Calculated properties

transition state of the gas-phase ligand metathesis of WOF4 with BH3 yielding WH(O)F3 and BH2F, step 2 of 2 along the singlet reaction coordinate; ωB97X-D3(BJ); magnitude of the imaginary frequency: 86 cm-1; total Hirshfeld charge on the first reactant's atoms: -0.09 e
GeP3 (R-3m, no. 166), r2SCAN lattice parameters and atomic positions; HSE06 + Boltzmann transport with a constant mean free path (remark: not checked against measurements); transverse orbital magnetoresistance Δρ/ρ (averaged over three axes, with field times mean free path at 100 T nm): 0.63 %; transverse orbital magnetoresistance Δρ/ρ (averaged over three axes, with field times mean free path at 1000 T nm): 23 %; longitudinal orbital magnetoresistance Δρ/ρ (averaged over three axes, with field times mean free path at 100 T nm): 0.35 %; longitudinal orbital magnetoresistance Δρ/ρ (averaged over three axes, with field times mean free path at 1000 T nm): 14 %
gaseous InMe2(NHMe), name: dimethyl(methylamido)indium; binary-encounter-Bethe (BEB) theory on Hartree-Fock orbitals with an ωB97M-V threshold (remark: not checked against measurements); total electron-impact ionization cross section at 50 eV: 14.8 Å²; total electron-impact ionization cross section at 70 eV: 15.7 Å²; total electron-impact ionization cross section at 100 eV: 15.3 Å²; total electron-impact ionization cross section at 200 eV: 12.3 Å²; total electron-impact ionization cross section at 500 eV: 7.36 Å²; total electron-impact ionization cross section at 1000 eV: 4.51 Å²
clean GaN(0001)-2×2 with Ga adatoms, reaction SiH4(g) → SiH3* + H* (dissociative adsorption; SiH3 goes to the Ga adatom and H to the Ga rest atom) at an adatom and the nearest rest atom (bare Ga and bare Ga), 1.05 nm² cell; HSE06-D3(BJ)//r2SCAN+rVV10 (remark: not checked against measurements); adsorption energy before reaction (negative if bound): -0.66 eV; reaction energy (from the separated reactants to the product, at the best site found): -1.70 eV
Cr(CO)6 on hydroxylated anatase TiO2(001) with 4.7 terminal OH per nm², intact molecule, surface coverage 0.78 nm^-2; HSE06-D3//r2SCAN+rVV10 (remark: not checked against measurements; the real surface's reconstruction is left out); adsorption energy (negative if bound): -0.69 eV
fluorinated monoclinic HfO2(-111), with 18.3 F per nm², reaction Hf* + 4 F* + 2 CH3COOH(g) → Hf vacancy + HfF2(CH3COO)2(g) + 2 HF(g) at a top Hf atom (originally bonded to already come out onto the surface, 6.3 Å from its site, and has 6 F), in a rebuilt form of the surface, 1.31 nm² cell; rev-vdW-DF2//r2SCAN+rVV10 (remark: r2SCAN+rVV10 missed its lab check on which materials etch; the surface has many rebuilt forms, and lower ones may exist; the surface is metastable, as it has a lower form); overall reaction energy per atom removed: 2.47 eV
the gas-phase dissociation c-C4F6 → C4F5 (SMILES F[C]1C(F)=C(F)C1(F)F) + F, parent molecule: hexafluorocyclobutene; PBE0-D3(BJ)//ωB97X-D3(BJ) (remark: not checked against measurements); bond dissociation energy at 0 K: 4.79 eV
reaction of ZnCl2 with SiHCl3 to form Zn(SiCl3)Cl and HCl in the gas phase; transition-state theory with Eckart tunneling on PW6B95-D3(BJ)//ωB97X-D3(BJ) (remark: not checked against measurements); log10 of the rate constant in cm³ molecule⁻¹ s⁻¹ (100 °C, high-pressure limit): -37.7; log10 of the rate constant in cm³ molecule⁻¹ s⁻¹ (200 °C, high-pressure limit): -32.4; log10 of the rate constant in cm³ molecule⁻¹ s⁻¹ (300 °C, high-pressure limit): -29.0; log10 of the rate constant in cm³ molecule⁻¹ s⁻¹ (400 °C, high-pressure limit): -26.5